First-principles data

[harmonic transition-state theory on r2SCAN+rVV10//rev-vdW-DF2] reaction Ni(Me-amd)2* → Ni(Me-amd)* + Me-amd* on Al/Ni-terminated NiAl(110) precovered with 12.2 Al per nm², 1.64 nm² cell, Me-amd: N,N'-dimethylacetamidinate (remark: the same calculation in rev-vdW-DF2 missed its lab check on clean surfaces' barriers; the barrier may be far too high, as the top wasn't joined to the reactant; no saddle, as the path falls straight to the products; may be too fast, as any rise to the separated fragments isn't counted; further bonds break past the saddle): log10 of the probability of reaction per surface impingement from the gas at 300 °C = 0.0
[harmonic transition-state theory on optB88-vdW//rev-vdW-DF2] bond scission CH3CH2I(a) → CH3CHI(a) + H(a) on Ru(0001) with an ethylbenzene adlayer of 1.3 molecules/nm², 1.59 nm² cell, PhEt: ethylbenzene (remark: the same calculation in rev-vdW-DF2 missed its lab check on clean surfaces' barriers; any barrier to entering the layer is left out; further bonds break past the saddle): log10 of the reactive uptake coefficient at 300 °C, excluding site blocking by the layer = -3.6
[harmonic transition-state theory on optB88-vdW//rev-vdW-DF2] reaction Ru(Me-amd)2(CO)2* → Ru(Me-amd)2(CO)* + CO* on Al-terminated RuAl(100) precovered with 1.9 Me-amd per nm², 1.61 nm² cell, Me-amd: N,N'-dimethylacetamidinate (remark: the same calculation in rev-vdW-DF2 missed its lab check on clean surfaces' barriers; any barrier to entering the layer is left out; DFT didn't follow the whole path; may be too fast, as any rise to the separated fragments isn't counted): log10 of the reactive uptake coefficient at 300 °C, excluding site blocking by the layer = 0.0
[harmonic transition-state theory on RPBE//rev-vdW-DF2] conversion of surface-bound HCHO to surface-bound CH2 and one O adatom on Ir(111) with acac preadsorbed at an areal density of 3.1 nm⁻², 1.61 nm² cell, acac: acetylacetonate (remark: the layer has a lower arrangement that the search missed; the barrier may be too high, as the path starts above the reactants' lowest state; the search may have missed a lower arrangement of the layer): log10 of the reactive uptake coefficient at 300 °C, excluding site blocking by the layer = -23.4
[harmonic transition-state theory on rev-vdW-DF2] the reaction BH3* → BH2* + H* on Mo(110) precovered with 4.5 N(CH3)2 per nm², 1.12 nm² cell (remark: this method missed its lab check on clean surfaces' barriers; the layer rearranges into a higher form than its reference, and a lower one may exist; any barrier to entering the layer is left out): log10 of the reactive uptake coefficient at 300 °C, excluding site blocking by the layer = 0.0
[harmonic transition-state theory on optB88-vdW//rev-vdW-DF2] reaction Ti(C6H6)2* → Ti(cyclo[CCHCHCHCHCH])(C6H6)* + H* on Si-terminated C54-TiSi2(111) precovered with 5.5 I per nm², 1.82 nm² cell (remark: the same calculation in rev-vdW-DF2 missed its lab check on clean surfaces' barriers; the barrier may be too low, as DFT didn't follow the whole path; any barrier to entering the layer is left out; may be too fast, as any rise to the separated fragments isn't counted): log10 of the reactive uptake coefficient at 300 °C, excluding site blocking by the layer = -1.3
[harmonic transition-state theory on optB88-vdW//rev-vdW-DF2] WOCl2–O bond-breaking step WO2Cl2* → WOCl2* + O* on Si-terminated t-WSi2(112) with 4.8 CH3 nm⁻² preadsorbed, 1.24 nm² cell (remark: the same calculation in rev-vdW-DF2 missed its lab check on clean surfaces' barriers; the saddle has no imaginary mode on a rigid slab; the surface itself rearranges; the layer rearranges into a higher form than its reference, and a lower one may exist; may be too fast, as any rise to the separated fragments isn't counted): log10 of the reactive uptake coefficient at 300 °C, excluding site blocking by the layer = 0.0
[harmonic transition-state theory on rev-vdW-DF2] the reaction N2H4* → 2 NH2* on Rh(111) precovered with 2.5 Me-amd per nm², 1.57 nm² cell, Me-amd: N,N'-dimethylacetamidinate (remark: this method missed its lab check on clean surfaces' barriers; any barrier to entering the layer is left out): log10 of the reactive uptake coefficient at 300 °C, excluding site blocking by the layer = 0.0
[harmonic transition-state theory on optB88-vdW//rev-vdW-DF2] reaction Ni(CH2CHCH2)(Cp)* → Ni(Cp)* + CH2CHCH2* on Ni/Si-terminated NiSi(111) precovered with 2.6 N(CH3)2 per nm², 1.16 nm² cell (remark: the same calculation in rev-vdW-DF2 missed its lab check on clean surfaces' barriers; the barrier may be too high, as the path starts above the reactants' lowest state; the layer rearranges into a higher form than its reference, and a lower one may exist; any barrier to entering the layer is left out; may be too fast, as any rise to the separated fragments isn't counted): log10 of the reactive uptake coefficient at 300 °C, excluding site blocking by the layer = -0.2
[harmonic transition-state theory on r2SCAN+rVV10//rev-vdW-DF2] SiHCl3* → SiHCl2* + Cl* on Co/Si-terminated CoSi(100) with 1.3 iPr-amd per nm², 1.56 nm² cell, iPr-amd: N,N'-diisopropylacetamidinate (remark: the same calculation in rev-vdW-DF2 missed its lab check on clean surfaces' barriers; any barrier to entering the layer is left out; the saddle is mainly another motion than the bond's breaking; the slab's lower magnetic state isn't used): log10 of the reactive uptake coefficient at 300 °C, excluding site blocking by the layer = -0.6
[harmonic transition-state theory on RPBE//rev-vdW-DF2] Si2Cl6(ads) → SiCl2SiCl3(ads) + Cl(ads) on CoSi2(111) (Si termination, Co precoverage 5.4 nm⁻²), 1.12 nm² cell (remark: the saddle is mainly another motion than the bond's breaking; may be too fast, as any rise to the separated fragments isn't counted): log10 of the probability of reaction per surface impingement from the gas at 300 °C = -10.7
[harmonic transition-state theory on r2SCAN+rVV10//rev-vdW-DF2] AlCl* → Al* + Cl* step on Al/Rh-terminated RhAl(110) carrying a preadsorbed phosphorus density of 7.9 per nm², 1.01 nm² cell (remark: the same calculation in rev-vdW-DF2 missed its lab check on clean surfaces' barriers; the layer has a lower arrangement that the search missed; the barrier may be too high, as the path starts above the reactants' lowest state; the surface itself rearranges; counts from the reactant's rearranged layer; the top may be too high, as its layer is in a higher form than the reactant's; the search may have missed a lower arrangement of the layer): log10 of the probability of reaction per surface impingement from the gas at 300 °C = -1.5
[harmonic transition-state theory on r2SCAN+rVV10//rev-vdW-DF2] reaction MoH2Cp2* → MoHCp2* + H* on Si-terminated tetragonal MoSi2(112) precovered with 6.1 Cl per nm², 1.65 nm² cell (remark: the same calculation in rev-vdW-DF2 missed its lab check on clean surfaces' barriers; the surface itself rearranges; the layer rearranges into a higher form than its reference, and a lower one may exist; the search may have missed a lower arrangement of the layer; may include a further rebuilding of the surface; getting through the layer probably has a higher barrier; may be too fast, as any rise to the separated fragments isn't counted): log10 of the reactive uptake coefficient at 300 °C, excluding site blocking by the layer = -0.3
[harmonic transition-state theory on optB88-vdW//rev-vdW-DF2] dissociation of adsorbed Al(C2H5)3 into adsorbed Al(C2H5)2 and C2H5 on Al-terminated Al3Ti(110) with 7.1 preadsorbed Br atoms per nm², 1.4 nm² cell (remark: the same calculation in rev-vdW-DF2 missed its lab check on clean surfaces' barriers; the layer has a lower arrangement that the search missed; the surface itself rearranges; the search may have missed a lower arrangement of the layer; may include a further rebuilding of the surface; only an estimate, as no saddle converged; may be too fast, as any rise to the separated fragments isn't counted): log10 of the reactive uptake coefficient at 300 °C, excluding site blocking by the layer = -12.2
[harmonic transition-state theory on optB88-vdW//rev-vdW-DF2] reaction IrCl(CO)3* → IrCl(CO)2* + CO* on Si-terminated IrSi(011) (axes b < a < c) precovered with 7.6 CH3 per nm², 1.57 nm² cell (remark: the same calculation in rev-vdW-DF2 missed its lab check on clean surfaces' barriers; the layer rearranges into a higher form than its reference, and a lower one may exist; any barrier to entering the layer is left out; may be too fast, as any rise to the separated fragments isn't counted): log10 of the reactive uptake coefficient at 300 °C, excluding site blocking by the layer = -11.0
[harmonic transition-state theory on rev-vdW-DF2] SiHI3* → SiHI2* + I* on Si-terminated HfSi(210) (b < c < a) (remark: this method missed its lab check on barriers; it probably has a faster way to split; further bonds break past the saddle): log10 of the probability of reaction per surface impingement from the gas at 300 °C = 0.0